According to LDA, a freestanding sheet of 4H-SnS₂ (3L) (remark: doubtful) has an electron affinity of 5.64 eV. Experiment gives SnS2 (P-3m1) an electron affinity of 4.16 eV (single crystal, 300 K, slight surface contamination, possible band bending, XPS and IPES).